Calculated properties

ZrSi2 (zirconium disilicide) (Cmcm), vacancy-assisted Re migration, Zr-site substitution with a V_Zr partner, c < a < b setting / optB86b-vdW on r²SCAN geometries (remark: the same calculation in r2SCAN missed its lab check; an upper bound) / Q at fixed vacancy concentration: 3.65 eV
Nb4N3 (I4/mmm), vacancy-assisted Ge migration, substitutional on the Nb site, paired with V_Nb / RPBE on r²SCAN geometries (remark: the same calculation in r2SCAN missed its lab check) / Q at fixed vacancy concentration: 2.94 eV
MoN (molybdenum mononitride) (Pnma), vacancy-assisted vanadium migration, substituting for Mo, with an Mo vacancy partner, cell setting b < c < a / optB86b-vdW on r²SCAN geometries (remark: the same calculation in r2SCAN missed its lab check; the perfect host can distort, which makes this less sure) / Q at fixed vacancy concentration: 2.55 eV